Simulation summary

InP in F-43m, no. 216, substitutional Ge on the P site at the P-core 30° Shockley partial, Burgers vector 1/6⟨112⟩, line along ⟨110⟩, glide plane (111), core structure: glide set, with its core atoms paired along the line, one defect per 16.7 Å of line / r²SCAN / d_min(Ge–X) in bulk, X = any neighboring atom, charge state -1: 2.56 Å / q_Löwdin(Ge), bulk, defect charge -1: -0.38 e